Computed values

* ordered BeS0.5Se0.5 (P-4m2), pressurized to 3 GPa: DFT-PBEsol volume 15.0 Å3/atom
* barium titanium selenide (BaTiSe3) (P4mm): DFT (r2SCAN) volume 26.2 Å3/atom
* MgBeSi2P4 (I-4): DFT-PBEsol volume 18.6 Å3/atom
* Mo2Ru3Al2Rh (Amm2): DFT (r2SCAN) volume 14.2 Å3/atom